Calculated properties

- vacuum-separated Hf0.5Zr0.5O2 (010) slab containing 6 cation layers and constructed from the monoclinic structure (space group P21/c), 27 Å² in-plane cell with alternate Hf and Zr layers, 2 O removed and 2 NH substituted at each of the two surfaces: r2SCAN+rVV10 (remark: not checked against measurements) specific surface energy (mean of both faces, relative to the crystal and free NH3 and H2O at 0 K) 2.96 J/m², E − E_ref (ref.: bulk monoclinic P21/c with isolated NH3 and H2O at 0 K) 819.3 meV per cation, ΔE_rxn of the bare slab with NH3, evolving H2O, per O exchanged for NH (negative if exothermic) 1.059 eV
- vacuum-separated HfO2 (100) slab containing 8 cation layers and constructed from the monoclinic structure (space group P21/c), clean slab: LDA on r2SCAN+rVV10 geometries (remark: not checked against measurements) specific surface energy (mean of both faces) 2.03 J/m², E_rel (reference: bulk monoclinic P21/c) 431.7 meV per cation, absolute electrostatic potential energy difference between the vacuum regions on either side of the slab 0.00 eV
- free-standing (100) slab of tetragonal (P42/nmc) ZrO2 with 8 cation layers, hkl in the 3.6 × 3.6 × 5.2 Å cell setting, NH-for-O substitution at 1 per 37 Å² on each face: r2SCAN+rVV10 (remark: not checked against measurements; it may have no barrier to the lower form; only metastable) specific surface energy (mean of both faces, relative to the crystal and free NH3 and H2O at 0 K) 2.25 J/m², E − E_ref (ref.: bulk monoclinic P21/c with isolated NH3 and H2O at 0 K) 717.9 meV per cation, energy relative to the most stable structure found for this film 43 meV per cation